Simulation summary

According to PET-OMAD-S+D3(BJ) (machine-learned potential), the (110) surface of RbKCl2 (Fm-3m) (5.4 Å film) has a surface formation energy of 0.36 J m-2. According to HSE06, the (010) surface of Ba6IrO2 (C2/m) (4.4 Å film) (remark: doubtful: it includes the strain energy of another functional's geometry) has a surface formation energy of 0.31 J m-2. At the N12 level, the (100) facet of Co₃PtNi₂ (C2/m, no. 12) (t_film = 11.4 Å) (remark: doubtful: it includes the strain energy of another functional's geometry) shows a surface formation energy of 2.23 J m-2. According to PBEsol, the (100) facet of InGaNSb (Pmn2₁, no. 31) (t_film = 7.6 Å) has a surface formation energy of 0.37 J m-2. At the HSE06 level, the (100) facet of TlSe-type In₀.₅Ga₀.₅Se (t_film = 12.1 Å) (remark: doubtful: it includes the strain energy of another functional's geometry) shows a surface formation energy of 0.12 J m-2. According to LDA, the (101) facet of Mn₂GeSe₄ (I4̄2m, no. 121) (t_film = 10.1 Å) (remark: not the ground state; doubtful: it includes the strain energy of another functional's geometry) has a surface formation energy of 0.47 J m-2. According to r2SCAN+SOC, the (100) surface of Pt3Cu4 (I4/mmm) (5.5 Å film) (remark: doubtful: it includes the strain energy of another functional's geometry) has a surface formation energy of 1.87 J m-2. At the MS0 level, the (110) facet of TiNb (Pm3̄m, no. 221) (t_film = 4.6 Å) (remark: doubtful: it includes the strain energy of another functional's geometry) shows a surface formation energy of 2.00 J m-2. According to HSE06, the (101̄0) facet of MgCd₃Zn₂S₆ (P31m, no. 157) (t_film = 6.0 Å) has a surface formation energy of 0.38 J m-2. According to PET-MAD-S 1.6 (machine-learned potential), the (10-11) surface of Sr4In2Ga (R-3m) (14.3 Å film) has a surface formation energy of 0.69 J m-2. According to r2SCAN+D3(BJ)-ATM, the (110) facet of Rh₃Cu₇ (C2/m, no. 12) (t_film = 10.5 Å) has a surface formation energy of 2.29 J m-2. According to r2SCAN, the (100) facet of ErMn₂Ge₂ (I4/mmm, no. 139) (t_film = 7.8 Å) (remark: doubtful: the cell isn't fully relaxed) has a surface formation energy of 1.26 J m-2. According to r2SCAN, the (010) facet of Y₅TeSe₅ (C2/m, no. 12) (t_film = 8.6 Å) has a surface formation energy of 0.44 J m-2. According to vdW-DF3-opt1, the (100) surface of MgSbSe2I (C2/m) (19.8 Å film) (remark: doubtful: it includes the strain energy of another functional's geometry) has a surface formation energy of 0.33 J m-2. According to r2SCAN+SOC, the (110) surface of HfAuIn (I4/mmm) (9.5 Å film) (remark: doubtful: it includes the strain energy of another functional's geometry) has a surface formation energy of 1.19 J m-2. According to rev-vdW-DF2, the (010) facet of Mg₂HgSe₃ (Cc, no. 9) (t_film = 12.7 Å) (remark: doubtful: it includes the strain energy of another functional's geometry) has a surface formation energy of 0.44 J m-2. According to HSE12s, the (110) facet of LaScZn₂ (P4/mmm, no. 123) (t_film = 9.7 Å) (remark: doubtful: it includes the strain energy of another functional's geometry) has a surface formation energy of 1.01 J m-2. At the r2SCAN+D3(BJ)+SOC level, the (112̄0) facet of RbSnInCl₆ (P312, no. 149) (t_film = 7.0 Å) (remark: doubtful: it includes the strain energy of another functional's geometry) shows a surface formation energy of 0.11 J m-2. At the PBEsol level, the (0001) surface of Fe2Co3 (R-3m) (12.1 Å film) shows a surface formation energy of 2.98 J m-2. According to PET-OMat-S (machine-learned potential), the (001) surface of La3FeC3 (Cmcm) (10.9 Å film) has a surface formation energy of 0.64 J m-2. According to r2SCAN, the (100) surface of Cs2CaI4 (I4/mmm) (6.0 Å film) has a surface formation energy of 0.11 J m-2. According to r2SCAN+D3(BJ)-ATM, the (101̄0) facet of C14 Laves phase KAg₂ (t_film = 5.0 Å) (remark: doubtful: it includes the strain energy of another functional's geometry) has a surface formation energy of 0.46 J m-2. According to HSE06, the (11-20) surface of LiBaBi (P63/mmc) (12.4 Å film) has a surface formation energy of 0.64 J m-2. At the LDA level, the (10-11) surface of Cu2Sb3 (R-3c) (11.2 Å film) shows a surface formation energy of 0.86 J m-2. At the r2SCAN+rVV10 level, the (010) facet of Ta₂VO₆ (C2/m, no. 12) (t_film = 3.7 Å) shows a surface formation energy of 1.17 J m-2. According to r2SCAN+D3(BJ), the (0001) facet of Sr₃IrN₃ (P6₃/m, no. 176) (t_film = 5.2 Å) has a surface formation energy of 0.85 J m-2. According to r2SCAN+rVV10, the (001) facet of CaCoF₄ (I4₁/a, no. 88) (t_film = 8.2 Å) has a surface formation energy of 0.79 J m-2. According to PBEsol, the (010) facet of Mn₆Ga₅Al (Cmmm, no. 65) (t_film = 5.7 Å) has a surface formation energy of 1.79 J m-2. According to r2SCAN, the (110) facet of α-LiMgN (F4̄3m, no. 216) (t_film = 7.0 Å) has a surface formation energy of 1.48 J m-2. At the HSE06 level, the (100) facet of WCoPt₂ (I4/mmm, no. 139) (t_film = 5.7 Å) (remark: doubtful: it includes the strain energy of another functional's geometry) shows a surface formation energy of 2.33 J m-2. At the PBEsol level, the (112̄0) facet of TiW₆ (R3̄, no. 148) (t_film = 11.8 Å) shows a surface formation energy of 3.81 J m-2. At the GAM level, the (100) facet of ZrInTe (I4/mmm, no. 139) (t_film = 4.0 Å) (remark: doubtful: it includes the strain energy of another functional's geometry) shows a surface formation energy of 0.65 J m-2.